| Formula | Case | Method | d(Ir–N) of the new bond in the first product [Å] | Mayer bond index for the Ir-N bond formed in the first product | Hirshfeld charge of Ir in the first product [e] | Distance between the newly bonded H and N atoms in the second product [Å] | Mayer bond order of the new H-N bond in the second product |
|---|---|---|---|---|---|---|---|
| the gas-phase protolysis Ir(Me-amd)(CO)2 + N2H4 → Ir(NH2NH)(CO)2 + HMe-amd | HMe-amd: N,N'-dimethylacetamidine, Me-amd: N,N'-dimethylacetamidinate | ωB97X-D3(BJ) | 2.03 | 1.27 | 0.01 | 1.00 | 0.97 |